Calculated properties

The Al-F complex (substitutional Al and off-center substitutional F on two Ru sites) in ruthenium metal [P63/mmc] (supercell of 96 sites, pair distance 1.86 Å, ideal sites 2.65 Å apart, 2 shared host neighbours, F with 2 neighbouring Ru) was studied in r2SCAN, where its change in relaxation volume upon pair formation equals 0.0 Å³, its max. displacement of a matrix atom equals 0.08 Å, its QTAIM atomic charge q(Al) equals 2.06 e, its shortest aluminum-ruthenium distance equals 2.62 Å, its off-center displacement of Al equals 0.10 Å and its QTAIM atomic charge q(F) equals -0.82 e.
The Al-S pair (Al on Mo's site and S on Mo's site) in Mo [Im-3m] (108-site supercell, 4.62 Å apart, on lattice sites 4.46 Å apart, sharing 2 host neighbours) was studied in r2SCAN, where its change in relaxation volume upon pair formation equals -0.3 Å³, its max. displacement of a matrix atom equals 0.05 Å, its QTAIM atomic charge q(Al) equals 1.05 e, its shortest aluminum-molybdenum distance equals 2.76 Å, its off-center displacement of Al equals 0.01 Å and its QTAIM atomic charge q(S) equals -1.04 e.
Within r2SCAN, the Co-Co pair (Co on Cu's site) in Cu [Fm-3m] (108-site supercell, 4.38 Å apart, on lattice sites 4.37 Å apart, sharing 2 host neighbours, parallel moments) is found to have a change in relaxation volume upon pair formation of -0.1 Å³, a max. displacement of a matrix atom of 0.01 Å, a QTAIM atomic charge q(Co) of 0.20 e, a shortest cobalt-copper distance of 2.53 Å and an off-center displacement of Co of 0.00 Å.
Within r2SCAN, the substitutional-interstitial Cu-O pair (Cu on the Co site) in cobalt [Fm-3m] (separated by 3.05 Å, 3 host atoms adjacent to both, 6 Co around O, 108-site supercell) is found to have a change in relaxation volume upon pair formation of 0.0 Å³, a max. displacement of a matrix atom of 0.18 Å, a QTAIM atomic charge q(Cu) of -0.15 e, a shortest copper-cobalt distance of 2.49 Å, an off-center displacement of Cu of 0.02 Å and a QTAIM atomic charge q(O) of -1.17 e.
Within r2SCAN, the C-O pair (both atoms off-center substitutionals on Ni sites) in nickel monosilicide [Pnma] (MnP-type, 96-site supercell, r = 3.21 Å (lattice-site spacing 3.34 Å), sharing 1 host neighbour(s), C environment 4 Si, 1 Ni, O environment 3 Si) is found to have a change in relaxation volume upon pair formation of 0.8 Å³, a max. displacement of a matrix atom of 0.65 Å, a QTAIM atomic charge q(C) of -2.54 e, a shortest carbon-silicon distance of 1.88 Å, an off-center displacement of C of 0.93 Å and a QTAIM atomic charge q(O) of -1.72 e.